DFT results

crystal & space group & theory & result \\
\hline
MgNiRuSn & F-43m & r2SCAN & unscreened intraband plasma energy 4.52 eV; energy of the lowest-lying plasmon 17.95 eV; localised surface plasmon Q factor (−ε$_1$/ε$_2$) for 633 nm light 0.20; solar absorptance at zero transmittance 45 %; visible light transmission (VLT) through a 10 nm film 34 %; mean imaginary dielectric constant ε₂ due to interband transitions at wavelengths of 800 to 2500 nm 28 \\
Co$_4$GdB & P6/mmm, #191 & r2SCAN & unscreened intraband plasma energy 3.12 eV; lowest principal unscreened plasma frequency 2.59 eV; energy of the lowest-lying plasmon 15.30 eV; localised surface plasmon Q factor (−ε$_1$/ε$_2$) for 633 nm light 0.10; solar absorptance at zero transmittance 40 %; visible light transmission (VLT) through a 10 nm film 21 % \\
CuTi$_3$C & Pm-3m, #221 & r2SCAN & unscreened intraband plasma energy 2.88 eV; energy of the lowest-lying plasmon 15.40 eV; solar absorptance at zero transmittance 49 %; visible light transmission (VLT) through a 10 nm film 18 %; mean imaginary dielectric constant ε₂ due to interband transitions at wavelengths of 800 to 2500 nm 19 \\
KIn4 & I4/mmm & r2SCAN & unscreened intraband plasma energy 4.67 eV; lowest principal unscreened plasma frequency 2.70 eV; energy of the lowest-lying plasmon 10.50 eV; localised surface plasmon Q factor (−ε$_1$/ε$_2$) for 633 nm light 0.01; solar absorptance at zero transmittance 38 %; visible light transmission (VLT) through a 10 nm film 20 % \\
AlGaRu$_2$ & P4/mmm, #123 & r2SCAN & unscreened intraband plasma energy 7.45 eV; lowest principal unscreened plasma frequency 7.34 eV; energy of the lowest-lying plasmon 20.11 eV; localised surface plasmon Q factor (−ε$_1$/ε$_2$) for 633 nm light 0.63; solar absorptance at zero transmittance 33 %; visible light transmission (VLT) through a 10 nm film 59 % \\
Zn$_2$Ca$_3$Sb$_4$ & C2/m, #12 & r2SCAN+rVV10 & unscreened intraband plasma energy 2.60 eV; lowest principal unscreened plasma frequency 0.85 eV; energy of the lowest-lying plasmon 13.52 eV; solar absorptance at zero transmittance 55 %; visible light transmission (VLT) through a 10 nm film 38 %; width of the hyperbolic region 0.21 eV \\
BaMg3In2 & P63/mmc & r2SCAN & unscreened intraband plasma energy 3.93 eV; energy of the lowest-lying plasmon 10.11 eV; localised surface plasmon Q factor (−ε$_1$/ε$_2$) for 633 nm light 0.62; solar absorptance at zero transmittance 37 %; visible light transmission (VLT) through a 10 nm film 28 %; width of the hyperbolic region 0.00 eV \\
As$_3$Se$_4$ & C2/m, #12 & r2SCAN+rVV10 & unscreened intraband plasma energy 3.09 eV; lowest principal unscreened plasma frequency 1.64 eV; energy of the lowest-lying plasmon 19.54 eV; solar absorptance at zero transmittance 37 %; visible light transmission (VLT) through a 10 nm film 13 %; width of the hyperbolic region 0.07 eV \\
Mg3Pd2Hg3 & P-62m & r2SCAN & unscreened intraband plasma energy 5.85 eV; energy of the lowest-lying plasmon 7.24 eV; localised surface plasmon Q factor (−ε$_1$/ε$_2$) for 633 nm light 1.5; solar absorptance at zero transmittance 21 %; visible light transmission (VLT) through a 10 nm film 26 %; width of the hyperbolic region 0.00 eV \\
NiCoMg & Imma, #74 & r2SCAN & unscreened intraband plasma energy 5.66 eV; lowest principal unscreened plasma frequency 5.06 eV; energy of the lowest-lying plasmon 11.96 eV; localised surface plasmon Q factor (−ε$_1$/ε$_2$) for 633 nm light 0.59; solar absorptance at zero transmittance 32 %; visible light transmission (VLT) through a 10 nm film 25 % \\
HfV2Al4 & I4/mmm & r2SCAN & unscreened intraband plasma energy 1.98 eV; lowest principal unscreened plasma frequency 1.47 eV; energy of the lowest-lying plasmon 17.20 eV; solar absorptance at zero transmittance 47 %; visible light transmission (VLT) through a 10 nm film 19 %; width of the hyperbolic region 0.00 eV \\
La2NiCuBi4 & P-4m2 & r2SCAN+rVV10 & unscreened intraband plasma energy 4.26 eV; lowest principal unscreened plasma frequency 1.92 eV; energy of the lowest-lying plasmon 13.55 eV; solar absorptance at zero transmittance 44 %; visible light transmission (VLT) through a 10 nm film 29 %; width of the hyperbolic region 0.00 eV \\